formula, space group, system, method, remark, peak τ-scaled power factor σS²/τ at 300 K [×10¹⁰ W/(m K² s)], peak τ-scaled power factor σS²/τ at 600 K [×10¹⁰ W/(m K² s)], peak τ-scaled power factor σS²/τ at 900 K [×10¹⁰ W/(m K² s)]
ordered Ba₁.₅Sr₀.₅MgSi₂O₇, "Cm, No. 8", conduction-band electrons, r2SCAN with spin–orbit coupling, -, 2.9, 7.8, 14
α-hafnium tungstate, -, conduction-band electrons, r2SCAN with spin–orbit coupling, "The electrons are so heavy that they may hop rather than move in bands, which the calculation assumes", 9.9, 11, 10